Computed values

r2SCAN+U+rVV10 run on NaFe(CO3)(SeO3) [R3] finished: shear modulus μ = 42 GPa, modulus of elasticity = 105 GPa
r2SCAN+rVV10 run on Dy2Cs2SeS3 [R-3m, No. 166] finished: shear modulus μ = 28 GPa, modulus of elasticity = 70 GPa
r2SCAN run on yttrium metaborate (YB3O6) [C2/c, No. 15] finished: shear modulus μ = 69 GPa, modulus of elasticity = 166 GPa
PBEsol run on CrGe2 [I4/mcm, No. 140] finished: shear modulus μ = 113 GPa, modulus of elasticity = 273 GPa
r2SCAN run on Ta8CaO18F6 [Pmmm, No. 47] finished: shear modulus μ = 80 GPa, modulus of elasticity = 188 GPa
r2SCAN+rVV10 run on In4BaCs2B4N4 [P-6m2, No. 187] finished: shear modulus μ = 24 GPa, modulus of elasticity = 60 GPa
r2SCAN+rVV10 run on Be2Si2C3 [P42/nmc, No. 137] finished: shear modulus μ = 202 GPa, modulus of elasticity = 460 GPa
r2SCAN run on BeCo2Y2Si [C2/m, No. 12] finished: shear modulus μ = 58 GPa, modulus of elasticity = 147 GPa
r2SCAN+rVV10 run on WNbCsO5F2 [P21, No. 4] finished: shear modulus μ = 32 GPa, modulus of elasticity = 78 GPa
r2SCAN run on Au2Co2Ta3 [I4/mmm, No. 139] finished: shear modulus μ = 62 GPa, modulus of elasticity = 168 GPa
r2SCAN run on InCsO2 [R-3m, No. 166] finished: shear modulus μ = 46 GPa, modulus of elasticity = 118 GPa
PBEsol run on Sc3CO2 [C2/c, No. 15] finished: shear modulus μ = 137 GPa, modulus of elasticity = 330 GPa
r2SCAN run on tricalcium divanadate (Ca3V2O8) [Fddd, No. 70] finished: shear modulus μ = 34 GPa, modulus of elasticity = 91 GPa
r2SCAN run on SnCo2Th [Fm-3m, No. 225] finished: shear modulus μ = 52 GPa, modulus of elasticity = 138 GPa
r2SCAN+rVV10 run on Al3Li2NaSb2Te2Br2 [P-4m2, No. 115] finished: shear modulus μ = 11 GPa, modulus of elasticity = 30 GPa
r2SCAN run on Ti4Ni15Si [P4/m] finished: shear modulus μ = 111 GPa, modulus of elasticity = 284 GPa